First-principles data

DFT-LDA run on monoclinic Ag2F4Pd [P2_1/c], (010)-oriented surface, 13.1 Å film finished: electron affinity χ = 5.20 eV
hybrid DFT (HSE06) run on orthorhombic Ag2CdS2Se2Si [Fmm2], (110)-oriented surface, 14.1 Å film finished: electron affinity χ = 4.90 eV
hybrid DFT (HSE06) run on MgVO3 [Cmcm], (110) surface, 4.7 Å film finished: electron affinity χ = 2.31 eV
DFT (r2SCAN) run on monoclinic GeO2 [C2/m], (001)-oriented surface, 6.0 Å film finished: electron affinity χ = 5.24 eV
DFT (r2SCAN) run on monoclinic ordered Si0.5Sn0.5 [C2], (100)-oriented surface, 8.5 Å film, hydrogen-capped finished: electron affinity χ = 3.22 eV
hybrid DFT (HSE06) run on rhombohedral BrF2Rb [R-3m], (11-20)-oriented surface, 6.8 Å film finished: electron affinity χ = 2.14 eV
DFT (PBEsol) run on cubic Cl6Cs2Se [Fm-3m], (110)-oriented surface, 7.3 Å film finished: electron affinity χ = 3.89 eV
hybrid DFT (HSE06) run on orthorhombic F5Rb2Sb [Cmcm], (001)-oriented surface, 16.9 Å film finished: electron affinity χ = 1.15 eV
SG4 run on B-O5Ta2 [C2/c], (001)-oriented surface, 8.0 Å film finished: electron affinity χ = 5.24 eV; vs experiment: O5Ta2 (phase not stated): electron affinity = 3.3 eV
DFT (r2SCAN) run on orthorhombic Ca2GeS4 [Fddd], (001)-oriented surface, 7.5 Å film finished: electron affinity χ = 3.72 eV
r²SCAN+D3(BJ) run on ZrP2O6F2 [P-3m1], sheet, 1 layer finished: electron affinity χ = 3.46 eV
DFT (PBEsol) run on orthorhombic SSeTeZn3 [Imm2], (100)-oriented surface, 6.1 Å film finished: electron affinity χ = 3.79 eV
DFT-LDA run on trigonal MgSSe2Zn2 [P3m1], (11-20)-oriented surface, 4.0 Å film finished: electron affinity χ = 3.71 eV
rVV10 run on BaSbSe2F [P21/c], sheet, 2 layers finished: electron affinity χ = 4.81 eV
DFT (r2SCAN) run on In3As2Sb [Cmc21], (110) surface, 8.6 Å film finished: electron affinity χ = 3.83 eV
r²SCAN+rVV10 run on monoclinic Al3As2P [C2], (100)-oriented surface, 17.8 Å film finished: electron affinity χ = 4.39 eV
DFT (r2SCAN) run on Mg2CdSe2Te [Cmc21], (100) surface, 19.6 Å film finished: electron affinity χ = 3.44 eV
r²SCAN+D4 run on orthorhombic BaOSZn [Pca2_1], (100)-oriented surface, 15.6 Å film finished: electron affinity χ = 2.02 eV
mBEEF run on trigonal Br6GeTlY [P312], (11-20)-oriented surface, 10.8 Å film finished: electron affinity χ = 3.33 eV
HISS run on trigonal ordered Ga0.25Al0.75P0.75As0.25 [P3m1], (11-20)-oriented surface, 9.7 Å film finished: electron affinity χ = 3.66 eV
DFT-LDA run on orthorhombic AsO2 [Pnma], 2D sheet, 1 layer finished: electron affinity χ = 5.01 eV
r²SCAN+SOC run on CdSn4Te5 [I4], (110) surface, 13.9 Å film finished: electron affinity χ = 4.21 eV
DFT (r2SCAN) run on monoclinic CaCl6Mn [C2], 2D sheet, 1 layer finished: electron affinity χ = 6.23 eV
hybrid DFT (HSE06) run on trigonal ordered AlP0.5As0.25Sb0.25 [P3m1], (11-20)-oriented surface, 4.0 Å film finished: electron affinity χ = 3.52 eV